Computed values

[r2SCAN+rVV10] a free-standing (001) film of 4 cation layers cut from monoclinic (P21/c) ZrO2, with 2 × (O replaced by 2 F) on each face per 27 Å² cell (remark: the same calculation in HSE06 missed its lab check; the k-mesh can miss a band edge): ionisation energy I from bulk Ev (mean of top and bottom faces) = 9.34 eV
[one-shot HSE06 on r2SCAN+rVV10 orbitals and geometries] a free-standing (101) film of 4 cation layers cut from polar orthorhombic (Pca21) Hf0.5Zr0.5O2, polar axis c, Hf and Zr in alternate planes, with 1 × (F⁻ added on the positive face and O replaced by F on the negative face) per 37 Å² cell (remark: this method missed its lab check; the k-mesh can miss a band edge): bulk-referenced IP on the positive side of the polarization = 7.96 eV, ionization energy (IE) from the bulk VBM at the face with negative polarization charge = 8.89 eV
[HSE06 on r2SCAN+rVV10 geometries] a free-standing (100) film of 6 cation layers cut from monoclinic (P21/c) HfO2, with 2 HCl taken up on each face per 27 Å² cell (remark: this method missed its lab check; sensitive to the arrangement of H; the k-mesh can miss a band edge): ionisation energy I from bulk Ev (mean of top and bottom faces) = 9.38 eV